wurtzite AlN with Ca on 8.33% of the cation sites and Hf on 8.33% of the cation sites, (0001) film at +1% biaxial strain, one quasi-random Al40Ca4Hf4N48 cell
functional: DFT-PBEsol
remark: not checked against measurements
piezoelectrically stiffened longitudinal sound velocity along the c axis: 8.41 km/s

wz-AlN with a cation-site Gd concentration of 8.33%, (0001)-oriented film at -1% biaxial strain, single Al44Gd4N48 special quasirandom structure
functional: DFT (LDA)
remark: not checked against measurements
piezoelectrically stiffened longitudinal sound velocity along the c axis: 9.57 km/s

wurtzite AlN with Sc on 50% of the cation sites, with the dopants filling whole columns along c, stress-free, Al24Sc24N48 cell
functional: DFT-r2SCAN
piezoelectrically stiffened longitudinal sound velocity along the c axis: 8.05 km/s

anion-substituted WZ Al0.75Sc0.25N ([As] = 8.33% of anions), 0 GPa, Al36Sc12N44As4 quasirandom supercell, single configuration
functional: r2SCAN+rVV10
piezoelectrically stiffened longitudinal sound velocity along the c axis: 8.97 km/s

wurtzite Al0.67Sc0.33N co-doped with Ca (2.08% of cation sites) and Hf (2.08% of cation sites), 0 GPa, Al30Sc16HfCaN48 quasirandom supercell, single configuration
functional: DFT-PBEsol
piezoelectrically stiffened longitudinal sound velocity along the c axis: 8.10 km/s

wz-AlN with a cation-site B concentration of 8.33%, (0001)-oriented film at +2% biaxial strain, single Al44B4N48 special quasirandom structure
functional: r2SCAN+rVV10
remark: not checked against measurements
piezoelectrically stiffened longitudinal sound velocity along the c axis: 10.84 km/s

wurtzite AlN co-doped with Be (8.33% of cation sites) and Ge (8.33% of cation sites), 0 GPa, Al40Be4Ge4N48 quasirandom supercell, single configuration
functional: r2SCAN+rVV10
piezoelectrically stiffened longitudinal sound velocity along the c axis: 10.65 km/s

wz-ZnO with a cation-site Be concentration of 33.3%, 0 GPa, Zn32Be16O48 quasirandom supercell, single configuration
functional: DFT (LDA)
remark: not checked against measurements
piezoelectrically stiffened longitudinal sound velocity along the c axis: 7.39 km/s

wurtzite AlN co-doped with Ca (16.7% of cation sites) and Zr (16.7% of cation sites), (0001)-oriented film at +3% biaxial strain, single Al32Ca8Zr8N48 special quasirandom structure
functional: DFT (LDA)
remark: not checked against measurements
piezoelectrically stiffened longitudinal sound velocity along the c axis: 7.69 km/s

wurtzite GaN with Be on 16.7% of the cation sites and Zr on 16.7% of the cation sites, stress-free, one quasi-random Ga32Be8Zr8N48 cell
functional: r2SCAN+rVV10
remark: not checked against measurements
piezoelectrically stiffened longitudinal sound velocity along the c axis: 7.41 km/s

wurtzite AlN co-doped with Mg (25% of cation sites) and Ge (25% of cation sites), 0 GPa, Al24Mg12Ge12N48 quasirandom supercell, single configuration
functional: DFT-PBEsol
piezoelectrically stiffened longitudinal sound velocity along the c axis: 9.13 km/s

wurtzite AlN co-doped with Zn (8.33% of cation sites) and V (4.17% of cation sites), 0 GPa, Al42Zn4V2N48 quasirandom supercell, single configuration
functional: DFT-r2SCAN
piezoelectrically stiffened longitudinal sound velocity along the c axis: 10.34 km/s

wurtzite GaN co-doped with Mg (8.33% of cation sites) and Nb (4.17% of cation sites), 0 GPa, Ga42Mg4Nb2N48 quasirandom supercell, single configuration
functional: DFT-HSE06
remark: not checked against measurements
piezoelectrically stiffened longitudinal sound velocity along the c axis: 7.89 km/s

wurtzite AlN co-doped with In (16.7% of cation sites) and Gd (16.7% of cation sites), 0 GPa, Al32In8Gd8N48 quasirandom supercell, single configuration
functional: r2SCAN+rVV10
piezoelectrically stiffened longitudinal sound velocity along the c axis: 7.62 km/s

wurtzite AlN co-doped with Mg (16.7% of cation sites) and Zr (16.7% of cation sites), (0001)-oriented film at +3% biaxial strain, single Al32Mg8Zr8N48 special quasirandom structure
functional: DFT-r2SCAN
remark: not checked against measurements
piezoelectrically stiffened longitudinal sound velocity along the c axis: 8.22 km/s

Y-substituted wurtzite Zn0.67Mg0.33O (cation-site fraction 12.5%) with compensating cation vacancies (cation-site fraction 6.25%), 0 GPa, Zn23Mg16Y6O48 quasirandom supercell, single configuration
functional: r2SCAN+rVV10
remark: not checked against measurements
piezoelectrically stiffened longitudinal sound velocity along the c axis: 6.04 km/s

wz-GaN with a cation-site Nd concentration of 25%, 0 GPa, Ga36Nd12N48 quasirandom supercell, single configuration
functional: DFT (LDA)
remark: not checked against measurements
piezoelectrically stiffened longitudinal sound velocity along the c axis: 6.37 km/s

wurtzite GaN with Gd on 8.33% of the cation sites, (0001) film at -2% biaxial strain, one quasi-random Ga44Gd4N48 cell
functional: DFT (LDA)
remark: not checked against measurements
piezoelectrically stiffened longitudinal sound velocity along the c axis: 7.52 km/s

wurtzite GaN co-doped with Ca (25% of cation sites) and Hf (25% of cation sites), 0 GPa, Ga24Ca12Hf12N48 quasirandom supercell, single configuration
functional: DFT-PBEsol
remark: not checked against measurements
piezoelectrically stiffened longitudinal sound velocity along the c axis: 5.36 km/s

wurtzite AlN co-doped with Sr (12.5% of cation sites) and Zr (12.5% of cation sites), 0 GPa, Al36Sr6Zr6N48 quasirandom supercell, single configuration
functional: DFT-HSE06
piezoelectrically stiffened longitudinal sound velocity along the c axis: 8.35 km/s

wz-Ga0.75Sc0.25N with a cation-site In concentration of 2.08%, 0 GPa, Ga35Sc12InN48 quasirandom supercell, single configuration
functional: DFT-HSE06
remark: not checked against measurements
piezoelectrically stiffened longitudinal sound velocity along the c axis: 7.36 km/s

wurtzite ZnO, (0001) film at -1% biaxial strain
functional: r2SCAN+rVV10
remark: not checked against measurements
piezoelectrically stiffened longitudinal sound velocity along the c axis: 6.70 km/s

wz-GaN with a cation-site Nd concentration of 8.33%, 0 GPa, Ga44Nd4N48 quasirandom supercell, single configuration
functional: r2SCAN+rVV10
remark: not checked against measurements
piezoelectrically stiffened longitudinal sound velocity along the c axis: 7.44 km/s

wz-Al0.67Sc0.33N with a cation-site Lu concentration of 8.33%, 0 GPa, Al28Sc16Lu4N48 quasirandom supercell, single configuration
functional: DFT (LDA)
piezoelectrically stiffened longitudinal sound velocity along the c axis: 7.49 km/s